First-principles data

We ran HSE06 hybrid DFT on an As dangling bond (backed by one As, one Ga and one In) with added F near the interface of Al2O3 on As-terminated In0.5Ga0.5As(001) (1.3 Å inside In0.5Ga0.5As from interface 2, where its bottom As-terminated (001) surface meets Al2O3) (remark: one site in one model; one charge is only metastable; a lower structure may be missing; the passivant doesn't stay bonded at the defect; the defect moves or rebonds away from this site; a nearby site is lower; a lower state of another sort isn't counted; this method missed its lab check) and found that its energy of the 0/-1 transition level relative to the valence-band edge of In0.5Ga0.5As is -0.23 eV.